{"compound": "Ti(OMe)4 adsorbed on bare TiN(100)", "system": "coverage 0.86 per nm², intact", "method": "r2SCAN+rVV10", "closest bonding distance of adsorbate O to surface Ti [angstrom]": 2.12, "closest bonding distance of adsorbate Ti to surface N [angstrom]": 1.89, "maximum change in Ti–O bond length upon adsorption [angstrom]": 0.182}
{"compound": "HCOOH/C54-TiSi2(001) adsorption system with a bare substrate", "system": "coverage 0.64 per nm², intact", "method": "optB88-vdW", "remark": "the thin slab distorts; the surface is metastable, as it has a lower form", "closest bonding distance of adsorbate O to surface Ti [angstrom]": 2.20}
{"compound": "H2O adsorbed on bare anatase TiO2(101)", "system": "coverage 0.86 per nm², intact", "method": "r2SCAN+rVV10", "closest bonding distance of adsorbate O to surface Ti [angstrom]": 2.25, "minimum H···O distance of the O–H···O hydrogen bonds donated by the adsorbate [angstrom]": 2.28, "maximum change in O–H bond length upon adsorption [angstrom]": 0.010}